- AuBi2GdO6 [P2/m]: DFT (r2SCAN) separation of the two highest valence bands in the VBM spin channel 0.49 eV
- Np3PaCs4S12 [Im-3m]: r2SCAN+rVV10 average atomic basin volume of cesium from Bader analysis 34.6 Å³, average atomic basin volume of protactinium from Bader analysis 18.6 Å³, average atomic basin volume of neptunium from Bader analysis 18.3 Å³, average atomic basin volume of sulfur from Bader analysis 30.0 Å³
- Ga2Pt4La3 [C2/m]: DFT (r2SCAN) lanthanum 5d occupation number per atom 2.0, EF-referenced center of mass of the occupied La 5d partial DOS -2.70 eV, lanthanum 4f occupation number per atom 0.2, EF-referenced center of mass of the occupied La 4f partial DOS -2.29 eV, platinum 5d occupation number per atom 8.9, EF-referenced center of mass of the occupied Pt 5d partial DOS -3.56 eV
- TaFe2Rh [P4/mmm]: r2SCAN + spin-orbit coupling magnetic anisotropy energy density 3.78 MJ/m³, magneto-crystalline anisotropy energy E_MCA 0.64 meV per magnetic atom, magnetic anisotropy field HK 12 T, magnetic hardness parameter √(K/(μ₀M_s²)) 2.66, theoretical maximum energy product 134 kJ/m³, μ₀M_spin 0.82 T